Calculated properties

orthorhombic Co8 Nb2 Ni1 Ta1 (#25) by DFT (PBEsol) (remark: doubtful: it includes the strain energy of another functional's geometry) => E_f -0.22 eV per atom
trigonal B2 N1 P1 (#156) by PET-OMat-S (machine-learned potential) (remark: doubtful: it includes the strain energy of another functional's geometry) => E_f 0.00 eV per atom
zinc blende indium arsenide by SCAN => E_f -0.33 eV per atom; vs measured: formation enthalpy = -57.7 kJ/mol (ZnS type, 298 K)
monoclinic Cu1 O6 Sb2 V1 (#14) by PBE+U => E_f -1.72 eV per atom
tetragonal bilayer strontium ruthenate (#139) by DFT (r2SCAN) (remark: doubtful: it includes the strain energy of another functional's geometry) => E_f -2.26 eV per atom
orthorhombic Hf1 O8 Ti2 V1 (#25) by r2SCAN+D3(BJ) (remark: doubtful: it includes the strain energy of another functional's geometry) => E_f -3.13 eV per atom
trigonal copper gallium oxide (#156) by DFT (r2SCAN) (remark: doubtful: it includes the strain energy of another functional's geometry) => E_f -1.19 eV per atom
hexagonal Br2 N2 Nb1 Sc1 (#187) by MACE-MPA-0 (machine-learned potential) => E_f -0.82 eV per atom